{"compound": "titanium dioxide-B", "system": "temperature: 300", "method": "Boltzmann equation in r2SCAN", "orientationally averaged κ_lat at 300 K from r2SCAN [W/(m·K)]": 8.7, "lattice thermal conductivity along the least conductive direction at 300 K (BTE, r2SCAN) [W/(m·K)]": 7.35, "ratio of κL in the most conductive direction to that in the least conductive at 300 K (Boltzmann transport, r²SCAN)": 1.47, "mean phonon Γ/ω at 300 K (r2SCAN BTE) [%]": 2.9, "Wigner coherence term as a fraction of the total lattice thermal conductivity at 300 K (r2SCAN, Boltzmann transport) [%]": 8, "lab value": "TiO2 (P42/mnm): thermal conductivity 8.4 W/(m K) (polycrystal, 300 K, sample density 4.175 g/cm3)"}
{"compound": "Gd2UO6", "space_group": "Immm", "method": "derived from r2SCAN and from harmonic phonons (PBEsol)", "harmonic volumetric lattice heat capacity CV/V at 298 K (PBEsol) [MJ/(m³·K)]": 2.58}
{"compound": "Y3Ge2S3", "space_group": "I4/mmm", "method": "r2SCAN+rVV10, from the optical spectrum", "plasma frequency of the Drude term [eV]": 4.57}
{"compound": "β-Na2S2", "space_group": "P63/mmc", "method": "r²SCAN", "high-frequency dielectric constant": 3.73, "minimum optical phonon frequency at q = 0 [cm^-1]": 67, "highest zone-centre phonon wavenumber with the longitudinal-optical (LO) correction [cm^-1]": 450}
{"compound": "IrSbS", "space_group": "Pmn21", "method": "r²SCAN", "mass per unit volume [g/cm³]": 9.87, "lab value": "IrSbS (pyrite type, P213): density 10.45 g/cm³ (298 K, ordered, X-ray density)"}
{"compound": "NaLi4ReO6", "space_group": "C2", "method": "r²SCAN", "averaged effective mass of the heavier carrier type (electron or hole) [m₀]": 4.45, "average effective mass m* of the heavier charge carrier relative to that of the lighter one": 1.85}
{"compound": "AuSbTe", "space_group": "C2/c", "method": "r²SCAN", "net spin moment [μB/atom]": 0.0}
{"compound": "Hg3I", "space_group": "I41/amd", "system": "no spin", "method": "r2SCAN+rVV10", "mass per unit volume [g/cm³]": 10.12, "cohesive energy [eV atom⁻¹]": 0.97, "total DOS at the Fermi energy [per eV per atom]": 0.218}
{"compound": "BaSmFe2O5", "space_group": "P4/mmm", "method": "r²SCAN", "remark": "4f moments left out", "max. atomic moment [μ_B]": 3.57, "magnetization [T]": 0.00, "FM stabilisation energy against the most favourable competing order [meV per magnetic atom]": -178}
{"compound": "A15 triniobium tin", "space_group": "Pm-3n", "method": "r²SCAN", "computed Eg [eV]": 0.0, "lab value": "band gap 0 eV (A15, a metal, no gap)"}
{"compound": "ZrSnO4", "space_group": "Pnc2", "method": "r²SCAN", "hydrostatic charge constant (dh) [pC/N]": 2.4, "minimum principal piezoelectric strain coefficient for a field along the polar axis [pC/N]": -2.3, "highest piezoelectric charge constant in shear [pC/N]": 25.9, "maximum thickness-shear electromechanical coupling coefficient k² [%]": 13.4}
{"compound": "strontium iodide", "space_group": "Pnnm", "system": "temperature: 300", "method": "Boltzmann equation in PET-MAD, on a structure that the potential relaxed and DFT didn't", "average lattice thermal conductivity at 300 K from the Boltzmann transport equation with a machine-learned potential [W/(m·K)]": 0.55, "κph at 300 K along the most thermally conductive direction, from the BTE using a machine learning potential (MLP) [W/(m·K)]": 0.59, "phonon thermal conductivity κph in the direction where it is lowest, from the Boltzmann equation with an ML potential at 300 K [W/(m·K)]": 0.51, "ratio of largest to smallest principal lattice thermal conductivity at 300 K from the phonon Boltzmann equation with a machine-learnt potential": 1.16, "mean lattice contribution to the thermal conductivity at 300 K with all elements monoisotopic (Boltzmann equation, machine-learnt potential) [W/(m·K)]": 0.55, "average phonon linewidth as a percentage of frequency at 300 K from a BTE calculation with a machine learning potential (MLP) [%]": 5.7}
{"compound": "NaSnTa2S4", "space_group": "P3m1", "method": "r²SCAN", "mass per unit volume [g/cm³]": 6.75, "cohesive energy [eV atom⁻¹]": 5.16, "total DOS at the Fermi energy [per eV per atom]": 0.20}
{"compound": "Sr3Ca3P2Cl6", "space_group": "I213", "method": "a fit to the RPA's screening (on r2SCAN's bands)", "screening wave vector [Å⁻¹]": 1.20}
{"compound": "NaTiON", "space_group": "Pbcm", "method": "r²SCAN", "closest approach in energy of the next band to the lowest conduction band in the vicinity of the CBM [eV]": 2.01, "minimum energy spacing between the highest and second-highest valence bands near the band edge [eV]": 0.82, "averaged effective mass of the heavier carrier type (electron or hole) [m₀]": 0.27}
{"compound": "LiCdBS3", "space_group": "P1", "method": "r²SCAN", "mass per unit volume [g/cm³]": 3.10, "signed distance to the hull of all other phases (positive above) [meV per atom]": 42, "cohesive energy [eV atom⁻¹]": 3.79}